DFT results

Formula & Space group & System & Theory & Remark & Specific surface energy [J/m^2] \\
\hline
MnNi₃Sn₂ & P3̄m1, No. 164 & (112̄0)-oriented surface & r²SCAN & - & 1.07 \\
In₂N₄SnZn & I4̄, No. 82 & (102)-oriented surface & r2SCAN+rVV10 & - & 1.82 \\
Lu2Sc3O7 & Cm & (20-3) surface & r²SCAN & - & 1.32 \\
Ba₂O₈Ti₃ & Pmmn, No. 59 & (100)-oriented surface & r²SCAN & - & 1.11 \\
C₄Eu₃Ir & C2/m, No. 12 & (001)-oriented surface & r2SCAN+rVV10 & - & 0.97 \\
Li2Zr3Ta2C4N2 & P-3m1 & (0001) surface & r²SCAN & - & 0.38 \\
CuPdY₃ & R3, No. 146 & (31̄2̄1)-oriented surface & r²SCAN & - & 1.10 \\
Hf₂S₄Tl & P2/c, No. 13 & (100)-oriented surface, alternative slab cut & r²SCAN & - & 0.20 \\
antiperovskite Ba₃OSn & Pm3̄m, No. 221 & (100)-oriented surface & r2SCAN+rVV10 & - & 0.77 \\
TlLu7Ge4O20 & P1 & (001) surface & r²SCAN & - & 1.24 \\
Pd8Au7In3 & Cmmm & (100) surface & r2SCAN+rVV10 & - & 1.45 \\
CoCu₄Ge & P2₁/m, No. 11 & (010)-oriented surface & r²SCAN & - & 1.35 \\
Co₂FeSi₃ & Pnma, No. 62 & (101)-oriented surface & r²SCAN & - & 2.18 \\
ordered IrTe₁.₅Se₁.₅ & R3̄, No. 148 & (43̄1̄1)-oriented surface & r2SCAN+rVV10 & - & 0.22 \\
C₃₇W₃₅ & Amm2, No. 38 & (102)-oriented surface & r²SCAN & - & 3.76 \\
AgHf₆Hg & Pm3̄, No. 200 & (211)-oriented surface & r2SCAN+rVV10 & - & 2.14 \\
CaLiMg₃N₄Y & P3m1, No. 156 & (011̄3)-oriented surface & r2SCAN+rVV10 & - & 1.36 \\
Be₃GeN₅P & P4̄, No. 81 & (201)-oriented surface & r²SCAN & may be polar & 2.83 \\
N₃₈Zr₃₇ & R3̄, No. 148 & (022̄1)-oriented surface & r²SCAN & - & 2.42 \\
HfHo₂Os₂Re₆Sc & P3m1, No. 156 & (0001)-oriented surface & r²SCAN & - & 2.39 \\
Ca₂₄O₃₂PtSn₃ & Pm3̄m, No. 221 & (211)-oriented surface & r²SCAN & may be polar & 1.78 \\
AlAsO4 & I41md & (110) surface & r2SCAN+rVV10 & - & 1.35 \\
B₂O₆Sr₃ & R3̄c, No. 167 & (101̄4)-oriented surface & r²SCAN & - & 0.75 \\
As₆Ca₆Cu₅Rh & P6̄2m, No. 189 & (112̄2)-oriented surface & r²SCAN & - & 0.95 \\
Mg₂Zn & Ibam, No. 72 & (110)-oriented surface & r²SCAN & - & 0.81 \\
PtSc₂ & Pnma, No. 62 & (101)-oriented surface & r²SCAN & - & 1.48 \\
AuCsIn₂S₄ & P3̄m1, No. 164 & (101̄0)-oriented surface & r2SCAN+rVV10 & - & 0.46 \\
Au₂CuZr₆ & Fmmm, No. 69 & (010)-oriented surface & GGA-PBEsol & - & 1.77 \\
Cu₂Te₄W & I4̄2m, No. 121 & (001)-oriented surface & r2SCAN+rVV10 & - & 0.20 \\
Ti3Ge & I-4 & (110) surface & r²SCAN & - & 1.77 \\
CaO₄SrZn₂ & P2₁/m, No. 11 & (101̄)-oriented surface & r²SCAN & - & 1.04 \\
Ca₂Cu₂Zn & Immm, No. 71 & (211)-oriented surface & GGA-PBEsol & - & 0.86 \\